Calculated properties

palladium monogermanide (P6₃/mmc) / PET-MAD-S 1.6 (machine-learned potential) / formation energy -0.1 eV/atom